DFT results

* TiWMoAl (110) (F-43m, #216), 8.8-Å-thick slab: HSE work function Φ 4.69 eV
* Au3Sn4, (100) film, about 8 Å thick (on the ordered crystal's own axes), with Bi for the outermost Sn: HSE work function Φ 4.14 eV
* La5CS4 (110) (I4/m, #87), 19.3-Å-thick slab: optB88-vdW work function Φ 2.69 eV
* ScFeAl2 (110) (P4/mmm, #123), 6.2-Å-thick slab: rMS-RPBEl work function Φ 3.57 eV
* lanthanum antimonide, (110) film, around 15 angstroms thick, outermost lanthanum swapped out for gadolinium: HSE03 work function Φ 3.76 eV
* gallium selenide, Cl_Se center in a sheet, sublattice concentration 1/18: r²SCAN (remark: doubtful) work function Φ 3.63 eV
* Mg2TaPt3 (101) (P4/mmm, #123), 11.1-Å-thick slab: HISS work function Φ 4.22 eV
* ZrIrCoZn (110) (F-43m, #216), 8.7-Å-thick slab: HISS+SOC work function Φ 4.06 eV